DFT results

* amorphous InGaZnO4 with 6.9 OH/nm², reaction HfCl4 → HfCl3* + Cl* at a full inhibitor layer of aniline (bound by aniline + OH* → C6H6N* + H2O; 4.3 per nm²), less one molecule per cell,, 1.16 nm² periodic slab, gas held at 10 Pa: transition-state theory on optB88-vdW//r2SCAN+rVV10 (remark: not checked against measurements; from a constrained structure, not a true saddle; one patch of a glass that a learned potential made; the slab has a lower form; with estimated vibrations) log10 of the rate constant from the adsorbed state in s⁻¹ at 250 °C 5.0
* bare TiN(100), phenol adsorbed, 1.16 nm² cell: transition-state theory on optB88-vdW//r2SCAN+rVV10 (remark: not checked against measurements) activation energy of non-dissociative desorption at 250 °C (Arrhenius) 0.98 eV, lg(k_des/s⁻¹), molecular desorption, T = 150 °C 5.6, lg(k_des/s⁻¹), molecular desorption, T = 250 °C 7.8, lg(k_des/s⁻¹), molecular desorption, T = 350 °C 9.3, lg(k_des/s⁻¹), molecular desorption, T = 450 °C 10.4
* the (11-24)[1-100] symmetric tilt grain boundary in hcp Ru: DFT (PBEsol) (remark: the same calculation in r2SCAN missed its lab check) GBE (grain boundary energy) 2.144 J/m2
* antipolar orthorhombic (Pbca) Hf0.5Zr0.5O2 with Si on 9.38% of the cation sites, stress-free, one quasi-random Zr15Hf14Si3O64 cell: HSE06 on r2SCAN+rVV10 geometries (remark: not checked against measurements) energy difference from the polar Pca2_1 phase, E − E(Pca2_1) 33.9 meV per formula unit
* MnP-type MoAs (space group Pnma), r2SCAN structure, axes b < a < c: DFT (PBEsol) Sharvin conductance per unit area through the (001) plane 0.330 ×10¹⁵ S/m², Sharvin conductance per unit area through the (100) plane 0.473 ×10¹⁵ S/m², Sharvin conductance per unit area through the (010) plane 0.429 ×10¹⁵ S/m², Sharvin conductance per unit area through the (110) plane 0.442 ×10¹⁵ S/m², Sharvin conductance per unit area through the (101) plane 0.412 ×10¹⁵ S/m², Sharvin conductance per unit area through the (011) plane 0.415 ×10¹⁵ S/m²
* elementary step Al(CH3)3Cl* + * → Al(CH3)2Cl* + CH3* on Cu(111): harmonic transition-state theory on rev-vdW-DF2 (remark: this method missed its lab check on barriers) lg(k_fwd/s⁻¹) at 200 °C 8.9, lg(k_fwd/s⁻¹) at 300 °C 9.5, lg(k_fwd/s⁻¹) at 400 °C 9.9, log10 of the reverse rate constant in s⁻¹ at 300 °C, per site at unit coverages 7.4
* the reaction CH3CH* → CH3* + CH* on N-terminated ε-TaN(10-11): RPBE//rev-vdW-DF2 (remark: not checked against measurements) ΔE of reaction with adsorbates at infinite separation -0.72 eV
* a-Si3N4 with an areal density of 4.3 per nm² for NH2 and 4.3 per nm² for NH, reaction [CHO2]* + Ru(EtCp)2 → EtCp* + [CHO2]Ru(EtCp) (Ru(EtCp)2 = bis(ethylcyclopentadienyl)ruthenium) at a full inhibitor layer of HCOOH (bound by HCOOH + NH2* → CHO2* + NH3; 4.3 per nm²), 1.16 nm² supercell: optB88-vdW//r2SCAN+rVV10 (remark: not checked against measurements; its edge-sharing tetrahedra may be unusually reactive; one patch of a glass that a learned potential made; the slab has a lower form) reaction energy from the separated reactants to the adsorbed products 1.83 eV, reaction energy including product desorption, relative to the separated reactants 2.93 eV
* CHCC adsorbed on the Co/Si-terminated CoSi(100) surface: r2SCAN+rVV10//rev-vdW-DF2 (remark: the same calculation in rev-vdW-DF2 missed its lab check; the slab's lower magnetic state isn't used) formation energy ΔEf with respect to gaseous CH4 and H2 5.07 eV
* Si, carbon in an interstitial position neighboring platinum at a substitutional site (C(i)–Pt(Si)), charge -1, spin 1/2, about Cs symmetry, nucleus: Si with 1 C at 1.87 Å, 3 Si at 2.30 to 2.51 Å and 1 Pt at 2.40 Å, 1.87 Å from the atom with the most spin, mean of 2 alike: DD-PBE0 on HSE06 geometries spin density integrated over the atom's Voronoi cell 0.013 electrons
* ferroelectric LiNbO3 (space group R3c), interstitial Mg, in the growth that favours it most, with chemical potentials relative to the elements of -2.47 eV for Mg: r2SCAN with HSE06 band edges (remark: a lower state may be missing; the guest may have taken a host atom's site; not checked against measurements) formation energy E_f of the defect with charge +2 for a Fermi level at the top of the valence band -6.97 eV, defect formation energy at mid-gap -1.94 eV
* the reaction AlClI* → AlI* + Cl* on Al/Rh-terminated RhAl(110): r2SCAN+rVV10//rev-vdW-DF2 (remark: this method puts whole depositions too far uphill; a pose with a barely broken bond is lower) ΔE of reaction with adsorbates at infinite separation 0.08 eV
* free-standing HfO2 slab (parent phase: polar orthorhombic Pca21, orientation: (010), cation layers: 6), polar axis along c, under +1.5% biaxial strain, clean surfaces: r2SCAN+rVV10 (remark: not checked against measurements; it may have no barrier to the lower form; only metastable) normalised mid-film polar displacement δ/δ_bulk along the bulk displacement direction 113 %, magnitude of the in-plane cation–anion polar displacement at the film center 0.310 angstrom, out-of-plane polar displacement of cations relative to anions at the film centre (magnitude) 0.000 angstrom
* B out-diffusion at Si-terminated CoSi2(111), 2.0 boron atoms per square nanometer, reaching the best surface site from the best buried site no deeper than 2.58 Å: rev-vdW-DF2 + harmonic transition-state theory (remark: not checked against measurements; the thin clean slab is slightly more stable with its upper planes slid; metastable, as a structure with a displaced host atom lies over 1 eV lower) log₁₀[k(200 °C)/s⁻¹] 9.2, log₁₀[k(300 °C)/s⁻¹] 9.8, log₁₀[k(400 °C)/s⁻¹] 10.3
* rock salt Ga0.75Sc0.25N with In on 4.17% of the cation sites, stress-free, one quasi-random Ga34Sc12In2N48 cell: r2SCAN+rVV10 (remark: this method missed its lab check) relative energy with respect to the wurtzite phase 467.1 meV per formula unit
* Bi2Tl (space group P6/mmm, No. 191), r2SCAN-relaxed structure: PBEsol + Boltzmann transport with a constant mean free path (remark: the same calculation in r2SCAN missed its lab check; without dispersion, so weakly bound layers or chains may lie too far apart; the lattice has imaginary phonons at 295 K in one or more functionals; a component's sign depends on the scattering that is assumed) ordinary RH (B ∥ a, B → 0, 295 K) -0.730 ×10⁻¹⁰ m³/C, low-field ordinary Hall coefficient RH at 295 K for B ∥ c -3.14 ×10⁻¹⁰ m³/C, orientation-averaged normal Hall coefficient at 295 K (low field, negative for n-type conduction) -1.53 ×10⁻¹⁰ m³/C
* stepped Rh(211) with one top-plane Rh atom replaced by S: RPBE on rescaled rev-vdW-DF2 geometries (remark: the same calculation in rev-vdW-DF2 missed its lab check on pure metals) S_Rh defect formation energy with chemical potentials from gas-phase H2S minus H2 for S and the elemental solid for Rh -1.25 eV
* complexation reaction [Ru(H2O)6]³⁺ + C5H7NO4²⁻ = [Ru(C5H8NO4)(OH)(H2O)3]⁺ + 2 H2O in water, ligand, in any protonation state: L-glutamate: ωB97M-V/C-PCM//B3LYP-D4 with no outer waters (remark: the same calculation in ωB97M-V/SMD missed its lab check) decadic logarithm of the complexation constant at 25 °C 57.6
* amorphous SiO2 with 4.1 OH/nm², RuO4 adsorbed on a full inhibitor layer of CF3COOH (bound by CF3COOH + OH* → C2O2F3* + H2O; 3.4 per nm²), less one molecule per cell,, 1.45 nm² supercell: optB88-vdW//r2SCAN+rVV10 (remark: not checked against measurements; one patch of a glass that a learned potential made; the slab has a lower form) non-dissociative adsorption energy (negative if bound) -0.53 eV
* GeCl4 on Ir(111) precovered with 0.25 ML O in fcc sites, (2×2) cell, coverage 0.98 × 10¹⁴ cm⁻², molecular state: r2SCAN+rVV10 (remark: at best metastable, as a reacted form is lower in r2SCAN+rVV10) energy cost of deforming the surface to its adsorbed geometry 0.30 eV, E(adsorbate in adsorbed geometry) − E(relaxed free adsorbate) 1.59 eV, interaction energy (E_int) of the distorted fragments, adsorbate and surface -2.76 eV, non-local van der Waals contribution to the adsorption energy -0.64 eV, ΔE_ZPE on adsorption 0.01 eV, largest harmonic wavenumber of the adsorbed species 429 cm⁻¹
* gas-phase addition pathway from OsO4 + H2 to OsH(O)3(OH): PW6B95-D3(BJ)//ωB97X-D3(BJ) (remark: not checked against measurements; a species has a lower, rearranged form) ΔHr(T = 298 K) 62.8 kJ/mol
* amorphous form of Ga2O3, Ga atom (neighbours O at 1.92, 1.94, 1.98 and 2.02 Å; H at 1.58 Å; nearest metal Ga at 3.00 Å; 1.58 Å from the defect) at interstitial H (charge -1; as H on metal; nearest metals Ga at 1.6 Å, Ga at 2.5 Å, Ga at 2.6 Å, Ga at 2.8 Å and Ga at 3.7 Å): LAK ΔSCF on r2SCAN geometries (remark: not checked against measurements; a learned potential made the glass; usually not the lowest form at this charge; includes a lasting rearrangement of the glass; without the cell's charged background, about 0.2 eV higher per unit of positive charge) gallium 2p core-level binding energy minus its mean value in the film without defects -0.45 eV
* reaction HNCO(g) → NCO(g) + H(g), parent molecule: isocyanic acid: ωB97M-V//ωB97X-D3(BJ) (remark: not checked against measurements) bond strength (BDE, 0 K) 4.70 eV
* amorphous MoO3 with an OH density of 4.1 nm⁻², as a model of native Mo oxide, reaction O-H* + MoCl5 → O-MoCl4* + HCl at a full inhibitor layer of aniline (bound by aniline + OH* → C6H6N* + H2O; 2.7 per nm²), 1.46 nm² supercell: optB88-vdW//r2SCAN+rVV10 (remark: not checked against measurements; a structure isn't fully relaxed; one patch of a glass that a learned potential made) reaction energy from the separated reactants to the adsorbed products -1.20 eV